DFT results

We ran HSE06 on Cd2Hg4Se5S in Cm (remark: doubtful: it includes the strain energy of another functional's geometry) and found that its energy of mixing from CdHg2S3 and CdHg2Se3 in the Cmc21 structure is -0.287 meV/atom.